Computed values

r2SCAN meta-GGA run on monoclinic Y2MgRhO6 (P21/c) finished: bulk-to-shear modulus ratio = 2.15, P-wave velocity VP = 7.03 km/s, shear sound velocity = 3.77 km/s, mean sound velocity vm = 4.21 km/s, T_Debye = 558 K, minimum lattice thermal conductivity κ_min = 1.6 W/mK